Computed values

According to r2SCAN, orthorhombic SrO3 (Aea2) has a refractive indices for light polarised (along a) of 1.686, a refractive indices for light polarised (along b) of 1.730 and a refractive indices for light polarised (along c) of 1.654.

According to r2SCAN, triclinic WCaON2 (P1) has a refractive indices for light polarised (at θ = 76° from z and φ = −92° from x) of 2.817, a refractive indices for light polarised (at θ = 27° from z and φ = 27° from x) of 2.941 and a refractive indices for light polarised (at θ = 68° from z and φ = 172° from x) of 3.127.